[MACE-MPA-0 (machine-learned potential)] Al₂Ir (I4/mmm, No. 139) (remark: without LO-TO splitting): top zone-centre optical mode = 437 1/cm